Simulation summary

LiNbO3-type lithium tantalate(11-20) surface, 5.1 Å film | WC (remark: doubtful: it includes the strain energy of another functional's geometry) | surface energy γ: 1.3 J/m2
Nb3CN2 (P-6m2), O_C, 1 in 4 | SevenNet-0 (machine-learned potential) | ΔE_sub: -3.2 eV